Calculated properties

* bare (10-10) face of AlN, C atom (in C12H10Co2O6; bonded to H, 2 C and 2 Co) of reacted dicobalt hexacarbonyl tert-butylacetylene (rearranged), at a coverage of 0.59/nm²: PBEsol ΔSCF on r2SCAN+rVV10 geometries (remark: not checked against measurements; other products may be lower; less sure, as electrons probably drifted into a level that the hole pulls down) core-level C 1s binding-energy shift (relative to C bonded to H, C and 2 Co in gaseous CCTBA) 0.02 eV
* low quartz (silicon dioxide), C substituting for O neighboring S substituting for O (C_O–S_O), charge +1, spin 1/2, about C1 symmetry, nucleus: C with 1 S at 1.76 Å and 2 Si at 1.86 Å, part of the defect and with the most spin: PBEsol on HSE06 geometries A_iso(¹³C) 57.1 MHz, ¹³C anisotropic hyperfine parameter b (A∥ = a + 2b) 61.1 MHz, integrated spin magnetization in the atom's Voronoi volume 0.662 electrons
* zinc blende gallium(III) arsenide, As antisite on the Ga site neighboring Be substituting for Ga (As_Ga–Be_Ga), net charge +1 e: r2SCAN Bader charge of one As atom 4.3 Å from the defect center -0.43 e, 2-atom average of the Ga net atomic charge (Bader) at 4.4 Å from the defect center 0.67 e, 2-atom average of the Ga net atomic charge (Bader) at 5.2 Å from the defect center 0.67 e, 2-atom average of the Ga net atomic charge (Bader) at 5.3 Å from the defect center 0.66 e, Bader charge of one Ga atom 5.9 Å from the defect center 0.67 e, Bader charge of one Ga atom 6.1 Å from the defect center 0.66 e
* amorphous Ga-Zn oxide (Ga:Zn = 1:5), O vacancy holding one H (charge 0; as H on metal; the missing O was bonded to 2 Ga and 1 Zn; nearest metals Ga at 1.7 Å, Zn at 2.0 Å, Ga at 2.9 Å, Zn at 3.0 Å and Zn at 3.3 Å): LAK on r2SCAN geometries (remark: not checked against measurements; a learned potential made the glass; it may ionize in a larger cell; this form is never the stable one in HSE06) square root of the second central moment of the full EPR spectrum due to In, Ga and H hyperfine interactions 1.5 mT, standard deviation of the full EPR spectrum due to In, Ga and H hyperfine splittings excluding the largest-contributing nucleus 1.2 mT, participation ratio (PR) of the spin density as a fraction of a roughly 150-atom cell 0.040
* pristine β-Si3N4(0001), Ge atom (in GeH3; bonded to 3 H, and to N of the surface) of reacted GeH4 (split into GeH3 (on N and Si) and H (on Si)), at a coverage of 0.67/nm²: HSE06 ΔSCF on r2SCAN+rVV10 geometries (remark: not checked against measurements; the surface is metastable, as it has a lower form; a 3p hole stands in for the 3d one; other products may be lower) XPS chemical shift of Ge 3d5/2 vs. Ge bonded to 4 H in GeH4(g) 0.56 eV
* one adsorbed V atom on an Zn(0001) substrate: r2SCAN+rVV10 (remark: this method missed its lab check on barriers) Ea for hopping along the fast-diffusion direction 0.141 eV
* clean (-111)-oriented monoclinic HfO2 surface, surface Hf atom (bonded to 6 O, and to O of the adsorbate; 1.4 Å below the adsorbate-free surface's top heavy atom; one of 3 alike) beside intact adsorbed dicobalt hexacarbonyl tert-butylacetylene, at a coverage of 0.76/nm²: r2SCAN ΔSCF on r2SCAN+rVV10 geometries (remark: its lab check passed, but had no case like this; at best metastable, as a reacted form is lower; less sure, as electrons probably drifted into a level that the hole pulls down; less sure for a transition metal in a compound) binding energy offset of the hafnium 4f7/2 photoemission peak from the substrate's own peak 0.11 eV, Hf 4f7/2 final-state shift vs. the substrate line 0.03 eV
* P_Cu at the Al-terminated θ-CuAl2(001)/N-terminated WC-type TaN(0001) coincidence interface, substitutional at the most loosely packed Cu site, 1.08 nm² per solute, 3:15 supercell matching, rotation 15°, in-plane strain in TaN of 0.1% and -3.7%: r2SCAN (remark: not checked against measurements; an idealized interface, with no sites tried inside the TaN; the solute relaxes over 1 Å off that site) E_seg vs. substitutional solute in bulk CuAl2 (E_seg < 0: segregation favored) -0.86 eV
* 3C-carborundum (F-43m, cubic), Mn in an interstitial position (Mn_i), charge state +2, 5 unpaired electrons: HSE06 direction-independent on-site spring constant k of manganese 26.1 eV/Å²
* Rh(CH2CHCH2)(CO)2 on NH-precovered Rh(111) (6.0 NH/nm²), surface cell area 1.01 nm²: optB88-vdW//rev-vdW-DF2 (remark: the same calculation in rev-vdW-DF2 missed its lab check on clean surfaces; the layer rearranges into a higher form than its reference, and a lower one may exist) adsorption energy E_ads (negative = bound) -2.39 eV, coverage-induced change in adsorption energy from the clean surface (positive if weaker) 0.86 eV
* monoclinic zirconium oxide (P21/c, monoclinic), N in an interstitial position (N_i), spin state with total moment 1 μB for defect charge +4 and 0 μB for defect charge +3, metastable form of the defect at charge +3: HISS (remark: one charge is never the lowest (negative U); such values missed their lab check) emission FWHM at 0 K for electron capture in charge state +4 0.77 eV
* Fe-doped Σ11 (113)[1-10] symmetric tilt grain boundary in fcc Cu, solute at the Cu site with the most free volume, 1 atom per 0.85 nm²: r2SCAN (remark: this method missed its lab check) segregation energy relative to a substitutional site in bulk Cu (negative = favorable segregation) -0.03 eV
* hydrolysis of the Ge–Si bond in the SiGe cluster model GeH2(SiH3)-SiH3 by H2O in aqueous solution, 6 additional explicit water molecules, pure water, direct pathway without an adduct: LC-ωPBE-D3(BJ)/SMD//B3LYP-D4 (remark: this method missed its lab check) free energy of the pre-reaction complex with respect to the isolated reactants at 25 °C 15.1 kJ/mol, relative Gibbs energy ΔG of the intermediate (bond cleaved, incoming group bound to the central atom, 25 °C, separated reactants as zero) 199.1 kJ/mol, Gibbs energy ΔG of the post-reactive complex relative to the reactants at infinite separation (25 °C) 33.5 kJ/mol
* reactant-side complex (gas-phase protolysis, Sc(OH)Cl2 + H2O → Sc(OH)2Cl + HCl), spin singlet: ωB97M-V//ωB97X-D3(BJ) (remark: not checked against measurements) ΔH(298 K) relative to separated reactants -111.3 kJ/mol
* initially bare tetragonal SrTiO3(001), SrO-ended, after replacing 9.9 O per nm² by S, 1.21 nm² surface cell: rev-vdW-DF2//r2SCAN+rVV10 (remark: the slab may be too thin; this coverage is unstable against its neighbours, or a lower structure was missed) ΔE_vac vs. the unmodified surface (referenced to the potential deep in the slab) 3.04 eV
* germanium (100) surface in the 2×1 reconstruction with one hydrogen atom at each end of every dimer, etch step (*Ge)2(*GeH)Ge• + COF2(g) → (*Ge)2(*GeH)GeF + COF(g) (the dangling bond taking F from COF2), 1.28 nm² surface cell: RPBE//r2SCAN+rVV10 (remark: r2SCAN+rVV10 missed its lab check on barriers; semilocal DFT tends to lower or remove radicals' barriers) activation barrier relative to the adsorbed reactants 1.17 eV, TS energy relative to isolated reactants 1.35 eV, backward barrier from the surface-bound products 0.75 eV, overall energy barrier (largest increase from any state to a subsequent one, including desorption) 1.35 eV